DFT results

According to HSE06, beta-Ga2O3 [C2/m] has a calculated E<sub>g</sub> (direct) of 4.144 eV. Experiment gives it a smallest direct gap of 4.76 eV (β, monoclinic).